When α-CsPbBr3 (+1.5% uniaxial strain along [110]) is calculated with r2SCAN (remark: doubtful: the result may have an error that comes from the set-up or the analysis), the conduction-band effective mass is 0.25 m_e.